Computed values

crystal  symmetry  system  functional  result
orthorhombic HfO6Pb2Ti  Amm2  -  r2SCAN  orientationally averaged effective hole mass (harmonic average) 0.563 m0
KLaSn2O6  I-42m  -1.5% biaxial strain in the (001) plane  MACE-MPA-0 (machine-learned potential)  ΔE vs. the undeformed cell 4.850 meV per atom; direction-averaged in-plane stress σ_ip (positive for tension) -3.903 GPa
orthorhombic elemental gallium  Cmce  -  PBE  DOS near E_F (about ±0.2 eV) 0.203 states/eV per atom
cubic W2Zr  Fd-3m  -  PW91  lowest zone-center optical phonon frequency (negative if imaginary) 131.8 cm-1
B1 hafnium(IV) carbide  -  (001)-plane biaxial strain: -1%  PW91  DOS near E_F (about ±0.2 eV) 0.141 states/eV per atom; ΔE vs. the undeformed cell 4.643 meV per atom; direction-averaged in-plane stress σ_ip (positive for tension) -6.027 GPa
tetragonal Al2GaO6Sc  I-42m  -  PBEsol  D_calc 4.729 g/cm3; average nearest-neighbor distance ⟨d_NN⟩ 1.894 Å; unit-cell parameter a 5.161 Å; c 6.976 Å; average Ga-site bond length (8 nearest neighbors) 2.308 Å
orthorhombic InN2Sc  Pmm2  -  PBEsol  electron effective mass 0.30 m0
trigonal Ga2NP  P3m1  -  PBEsol  E_f -0.26 eV/atom